First-principles data

formula & space group & case & theory & remark & result \\
\hline
the reaction CH3CH(CH3)OH* → CH3C(CH3)OH* + H* on Mo(110) precovered with 10.7 CO per nm² & - & 1.12 nm² cell & RPBE//rev-vdW-DF2 & the barrier may be too high, as the path starts above the reactants' lowest state; the layer rearranges into a higher form than its reference, and a lower one may exist; the barrier may be too low, as DFT didn't follow the whole path & energy of the activated complex relative to the reactant in the gas phase 3.03 eV \\
GaN & - & $\mathrm{Mg_{Ga}}$-$\mathrm{Mg_{Ga}}$, charge -1, spin 1/2, about Cs symmetry, nucleus: N with 2 Ga at 1.93 Å and 2 Mg at 2.10 to 2.14 Å, with the most spin & hybrid DFT (HSE06) & - & ¹⁴N isotropic hyperfine coupling constant 19.2 MHz; nitrogen-14 anisotropic hyperfine parameter (A∥ − a)/2 33.3 MHz; e²Qq/h (¹⁴N) 4.74 MHz; asymmetry parameter of the electric-field-gradient (EFG) tensor 0.44; net spin within the atom's Voronoi cell 0.717 electrons; s-orbital spin population in the atom's PAW sphere 0.016 electrons \\
gas-phase reaction of RuH$_{2}$(PF$_{3}$)$_{3}$ with NH$_{3}$ giving the oxidative-addition product RuH$_{3}$(NH$_{2}$)(PF$_{3}$)$_{3}$ & - & - & ωB97X-D3(BJ) & - & Hirshfeld atomic charge on ruthenium in reactant 1 0.06 e; length of the reacting N–H bond in the second reactant 1.01 Å; MBO(N–H) for the reacting bond in the second reactant 1.00; Hirshfeld charge of the nitrogen atom in the second reactant -0.33 e \\
bare θ-TaN(0001), ending in Ta & - & ordered monolayer of the amine C6H7N (R-NH2 → RNH2*, R = phenyl), 3.36 molecules per nm², 1 per cell & rev-vdW-DF2 & not checked against measurements & work function of the surface without the monolayer 5.28 eV \\
(Si_WV_Se) pair in suspended monolayer 2H-WSe$_{2}$ & - & - & rev-vdW-DF2 & such values missed their lab check & E(1+/0) - E$_{VBM}$ 0.00 eV; E$_{CBM}$ - E(1+/0) 1.60 eV; CTL (+1/0) w.r.t. vacuum -5.31 eV; E(0/1-) - E$_{VBM}$ 1.00 eV; E$_{CBM}$ - E(0/1-) 0.60 eV; CTL (0/-1) w.r.t. vacuum -4.31 eV \\
rutile TiO$_{2}$ & P4$_{2}$/mnm & $\mathrm{Au_{Ti}}$ center, net spin 0 μB at charge -1 and 1 μB at charge -2 & HISS + one-dimensional multiphonon theory with HSE06 coupling & depends on the cell's size; the host also self-traps holes; a lower state was found; other routes probably dominate; depends on where the coupling is taken; such values missed their lab check badly, and real capture can be far faster & direct multiphonon-emission cross section for valence-band hole capture at 300 K, q = -2 1.6e-24 cm² \\
the gas-phase dissociative electron attachment e⁻ + TiH(iPr)3 → TiH(iPr)2⁻ (rearranged) + iPr & - & - & PBE0-D3(BJ)//ωB97X-D3(BJ) & not checked against measurements & minimum energy thermochemically required for the reaction at 0 K 1.67 eV \\
3C-SiC & - & $\mathrm{Pt_{Si}}$ center, 3C polytype, charge -1, spin 3/2, about Td symmetry, nucleus: Pt with 4 C at 2.07 Å, part of the defect and with the most spin & DD-PBE0 on HSE06 geometries & transition-metal guests' couplings missed their lab check; the orbital term is left out, and may be large & ¹⁹⁵Pt dipolar hyperfine constant A$_{dip}$ (A$_{∥}$ = A$_{iso}$ + 2A_dip) 0.00 MHz \\